According to r2SCAN, Cd₃BeS₄ (space group Pmn2₁) has an enthalpy of formation of -0.89 eV atom⁻¹.

At the Boltzmann equation in r2SCAN level, europium(II) bromide (space group Pnnm) (remark: without scattering by spins) shows an anisotropy factor κ_lat(max)/κ_lat(min) at T = 300 K from the BTE with the r2SCAN meta-GGA of 1.30, a worst-direction phonon thermal conductivity kph at 300 K (Boltzmann transport, r2SCAN) of 0.55 W/(m K) and a directionally averaged lattice contribution to the thermal conductivity at 300 K (DFT, r2SCAN) of 0.645 W/(m K).